Formula, Space group, System, Functional, Remark, E_vac − E_F [eV]
hexagonal Mg5Bi (10-10), P-62m, film 19.2 angstroms in thickness, rMS-RPBEl, -, 3.34
La2Zr3Zn2, -, "(11-20) thin film, ≈8-Å-thick layer, indices in the ordered crystal's lattice basis", BEEF-vdW, -, 3.52
orthorhombic Hf4TiC2N3 (010), Immm, film 9.0 angstroms in thickness, DFT-r2SCAN, -, 2.75
monoclinic BaPt2AsSb (010), P2_1/m, film 9.3 angstroms in thickness, DFT-r2SCAN, "doubtful: the cells may differ in a second way, such as a distortion that only some of them made, so their differences needn't come from the stated change", 3.73
yttrium disilicide, -, "(10-11) thin film, ~8 Å thick", N12, -, 3.83
TiCoGa2, -, "(001) thin film, ≈9-Å-thick layer, indices in the ordered crystal's lattice basis", rMS-RPBEl, -, 4.16
Y3CuZn2, P4/mmm, "(101) surface, 13.2 Å film", DFT (LDA), -, 3.67
monoclinic Ni4Au2Sn7 (001), C2/m, film 8.2 angstroms in thickness, DFT-r2SCAN, -, 4.75